Simulation summary

We ran GGA-PBE on Ga₂ReSn (P4₂/mnm) and found that its magnetic moment per atom is 0.00 Bohr magnetons per atom.
We ran r²SCAN on NaO₆OsSi (P312) and found that its enthalpy of formation is -1.75 eV/atom.
We ran r²SCAN on Ca7FeTe8 (P3m1) and found that its theoretical smallest direct gap is 0.90 eV.
When AlCsS₂ (P-43m) is calculated with DD-RSH-CAM with spin-orbit coupling, the theoretical Eg^dir − Eg (DD-RSH-CAM) is 0.00 eV.
We ran GGA-PBE on H₅NaV (P4/nmm) and found that its theoretical electronic band gap is 0.00 eV.
We ran r²SCAN on cesium fluorochromate (CsCrO₃F) (P-1) and found that its atomic volume is 19.4 A^3/atom.
We ran r2SCAN+U on iron(II) molybdate (FeMoO₄) (Cmcm) and found that its theoretical smallest direct gap is 2.28 eV.
We ran r2SCAN+D4 on As4Se2S3 (P21/m) and found that its atomic volume is 26.7 A^3/atom.
We ran HSE on delafossite AgLuO₂ (R-3m) and found that its theoretical electronic band gap is 3.52 eV.
We ran r²SCAN on CoPRu (P4/nmm) and found that its maximum local magnetic moment is 1.03 Bohr magnetons, its Js is 0.61 T, its magnitude of the spin polarization at the Fermi level is 42 % and its ferromagnetic stabilization energy relative to the lowest competing magnetic order is 18 meV per magnetic atom.
When CaCdSn (P-62m) is calculated with r²SCAN, the magnetic moment per atom is 0.00 Bohr magnetons per atom.
When P₂PbSe₆Sr (Pc) is calculated with r2SCAN+rVV10, the magnetic moment per atom is 0.00 Bohr magnetons per atom.